{"formula": "MgCrV(PO4)2F2", "sg": "P-1, no. 2", "xc": "r²SCAN+U", "average Mg Bader charge [e]": 1.78, "average Cr Bader charge [e]": 1.97, "average V Bader charge [e]": 2.11, "average P Bader charge [e]": 3.90, "average O Bader charge [e]": -1.51, "average F Bader charge [e]": -0.78}
{"formula": "C12H8Cl2N2O5", "sg": "Cc, no. 9", "xc": "r²SCAN+rVV10", "average C Bader charge [e]": 0.53, "average H Bader charge [e]": 0.36, "average O Bader charge [e]": -1.21, "average N Bader charge [e]": -1.35, "average Cl Bader charge [e]": -0.24}
{"formula": "Sc2TaPd9", "sg": "P4/mmm, no. 123", "xc": "DFT (r2SCAN)", "average Sc Bader charge [e]": 1.66, "average Ta Bader charge [e]": 1.62, "average Pd Bader charge [e]": -0.55}
{"formula": "Co(O2)F4", "sg": "P-1, no. 2", "xc": "r²SCAN+U+rVV10", "average Co Bader charge [e]": 2.00, "average O Bader charge [e]": 0.20, "average F Bader charge [e]": -0.60}